Calculated properties

We ran G0W0@ωB97X-D3(BJ)//ωB97X-D3(BJ) on gaseous AlBr3(py) (name: tribromo(pyridine)aluminium) (remark: not checked against measurements) and found that its ionisation energy of occupied level 2, counted from the highest, degenerate levels grouped is 10.2 eV, its ionisation energy of occupied level 3, counted from the highest, degenerate levels grouped is 10.6 eV, its ionisation energy of occupied level 4, counted from the highest, degenerate levels grouped is 11.1 eV, its ionisation energy of occupied level 5, counted from the highest, degenerate levels grouped is 11.6 eV, its ionisation energy of occupied level 6, counted from the highest, degenerate levels grouped is 11.8 eV and its ionisation energy of occupied level 7, counted from the highest, degenerate levels grouped is 12.3 eV.
When gaseous Ga(NCO) (name: (isocyanato)gallium) is calculated with G0W0@ωB97X-D3(BJ)//ωB97X-D3(BJ) (remark: not checked against measurements), the ionisation energy of occupied level 2, counted from the highest, degenerate levels grouped is 10.8 eV, the ionisation energy of occupied level 3, counted from the highest, degenerate levels grouped is 15.3 eV, the ionisation energy of occupied level 4, counted from the highest, degenerate levels grouped is 16.6 eV, the ionisation energy of occupied level 5, counted from the highest, degenerate levels grouped is 17.7 eV, the ionisation energy of occupied level 6, counted from the highest, degenerate levels grouped is 26.9 eV and the ionisation energy of occupied level 7, counted from the highest, degenerate levels grouped is 28.2 eV.